Calculated properties

TlU2O6 (Cmme) by r2SCAN -> heat of formation -2.96 eV/atom
NO$_{2}$Br (Cmc2$_{1}$) by r2SCAN+rVV10 -> mean atomic volume 20.1 Å³/atom
hexagonal Bi$_{2}$Ge$_{2}$Te$_{5}$ by r2SCAN+D4 -> mass density 7.06 g/cm³, formation energy with respect to competing phases 45 meV atom⁻¹; vs measured: density 7.28 g/cm³ (trigonal, 87 K, calculated from lattice parameters)
NaLiFe$_{2}$O$_{4}$ (Cm) by r2SCAN+U -> heat of formation -1.83 eV/atom
CsCuO (I4/mmm) by GLLB-SC -> computed energy gap at the GLLB-SC level 3.34 eV
CsKCd$_{2}$F$_{6}$ (R32) by r2SCAN+rVV10 -> heat of formation -2.74 eV/atom
Hf$_{2}$PtCu (Fm-3m) by r2SCAN -> magnetic moment 0.00 Bohr magnetons per atom
Cs$_{2}$KCrCl$_{5}$ (I4/mcm) by PBE -> heat of formation -1.61 eV/atom
EuAgBi (P6$_{3}$mc) by r2SCAN -> magnetic moment 2.33 Bohr magnetons per atom
VCoNi$_{5}$ (Cm) by r2SCAN -> heat of formation -0.09 eV/atom
KCoCl$_{3}$ (Pnma) by r2SCAN+U -> mean atomic volume 23.0 Å³/atom
LaAu2 (Fd-3m) by PBE -> mass density 12.82 g/cm³, formation energy with respect to competing phases 257 meV atom⁻¹, cohesive energy E$_{c}$ 4.00 eV/atom, electronic DOS g(E$_{F}$) 1.08 per eV per atom
C15 LaPt2 (Fd-3m) by PBE -> bulk elastic modulus 144 GPa
Li$_{3}$Sc$_{6}$Ag$_{5}$Si$_{4}$ (P-62m) by r2SCAN -> mass density 4.85 g/cm³, formation energy with respect to competing phases 73 meV atom⁻¹, cohesive energy E$_{c}$ 3.89 eV/atom, electronic DOS g(E$_{F}$) 0.50 per eV per atom
EuCO$_{3}$ (R32) by r2SCAN+rVV10 -> heat of formation -2.37 eV/atom
Ba$_{4}$Bi$_{2}$Te (I4/mmm) by r2SCAN -> heat of formation -1.13 eV/atom
MnNi$_{2}$P$_{2}$ (I4/mmm) by r2SCAN+rVV10 -> largest atom-resolved magnetic moment 4.19 μ_B, saturation magnetization 0.00 T, magnitude of the spin polarisation P at the Fermi energy 0.0 %, energy advantage of parallel spin alignment over the best alternative arrangement -8 meV per magnetic atom
NiPdAs (Imm2), without spin polarization by r2SCAN -> heat of formation -0.35 eV/atom
Cu3TeS3Cl (R3m) by HSE06 -> computed band gap E$_{g}$ 1.91 eV
K$_{2}$NiC$_{2}$ (P-3m1) by r2SCAN -> heat of formation 0.06 eV/atom
LiCaBi (P63mc) by r2SCAN+rVV10 -> mean atomic volume 25.6 Å³/atom
MnPd$_{2}$F$_{6}$ (R3) by r2SCAN+U -> mass density 4.74 g/cm³, formation energy with respect to competing phases 82 meV atom⁻¹
tetragonal PrAu2Si2 (I4/mmm) by PBE -> heat of formation -0.63 eV/atom
Cs$_{3}$SrTlSn$_{3}$ (C2/m) by HSE06 -> computed band gap E$_{g}$ 1.15 eV